Simulation summary

crystal; symmetry; case; method; remark; γ_surf [J/m2]
RhIr₂; #71; (001) slab, 16.2 Å film; r2SCAN+SOC; doubtful: it includes the strain energy of another functional's geometry; 3.3
MnMg₃O₄; #139; (100) slab, 10.6 Å film; r2SCAN meta-GGA; not the ground state; 0.9
FeBaN₃; #12; (010) slab, 4.4 Å film; r2SCAN meta-GGA; doubtful: the cells may be in different spin or electronic states, so their differences needn't come from the stated change; 0.5
Mn₃V₂Ta; #123; (101) slab, 8.3 Å film; MACE-MPA-0 (machine-learned potential); -; 2.8